First-principles data

When HfZr2Ni4Ge4 in Immm is calculated with r²SCAN, the volume per atom is 14.9 Å³/atom. We ran r²SCAN+rVV10 on HfNF in #59 and found that its avg. Bader vol. (Hf) is 10.7 Å3, its avg. Bader vol. (N) is 14.0 Å3 and its avg. Bader vol. (F) is 14.0 Å3. We ran r²SCAN+rVV10 shifted to the HSE06 gap on Zr2AtCl5 in #38 and found that its refractive index at 589 nm for light polarized along a is 0.58, its RI at 589 nm (along b) is 1.98 and its refractive index n in the crystallographic c direction at λ = 589 nm is 2.17. We ran r²SCAN + spin-orbit coupling on BaPb2BrF5 in #129 and found that its valence-band spin splitting is 0.00 meV, its valence-band spin-splitting constant is 0.00 eV Å, its magnitude of the conduction-band spin splitting is 0.00 meV and its spin-splitting coefficient α_CB is 0.00 eV Å. When FeNi3Pt4 in #139 is calculated with r²SCAN, the Fe-3d N(E_F) per eV per Fe atom is 0.45, the Ni-3d N(E_F) per eV per Ni atom is 1.28 and the Pt-5d N(E_F) per eV per Pt atom is 0.48. When Tl3Nd2DySe6 in #12 is calculated with r²SCAN+rVV10, the m_h* (⊥ ab plane) is 0.18 m0, the hole mass along the a-axis is 0.40 m0 and the hole effective mass along [010] is 0.40 m0. We ran r²SCAN on Ba2AlRuO6 in #166 and found that its ∂E_g/∂p is -8.1 meV/GPa, its calculated dE_g/d ln V is 1.11 eV, its calculated hydrostatic deformation potential of the lowest direct gap (dE/d ln V) is 1.11 eV, its slope of ln(magnetic moment) vs. ln(volume) is 0.19 and its bulk modulus is 137 GPa. We ran r²SCAN on La2RhPtP2 in #187 and found that its 450 nm reflectance is 42 %, its 550 nm reflectance is 33 %, its 633 nm reflectance is 40 % and its 650 nm reflectance is 42 %. When Ti2CrNi in P4/mmm is calculated with r²SCAN, the slope of ln(magnetic moment) vs. ln(volume) is 5.23 and the bulk modulus is 138 GPa. We ran HSE on AgIn3As2S2 in #115 and found that its calculated lowest direct bandgap is 0.68 eV, its calculated band gap with SOC is 0.62 eV and its calculated minimum vertical band gap in the presence of SOC is 0.62 eV. We ran r²SCAN on LaAu5Ga2Sn in #123 and found that its stiffness coefficient c11 is 126 GPa, its stiffness coefficient c12 is 68.4 GPa, its stiffness coefficient c13 is 96.1 GPa, its stiffness coefficient c33 is 131 GPa, its stiffness coefficient c44 is 26.0 GPa and its stiffness coefficient c66 is 15.9 GPa. When C18H14Te in #15 is calculated with r²SCAN+rVV10, the hole eff. mass (c direction) is 1.7 m0 and the hole effective mass along [010] is 2.7 m0.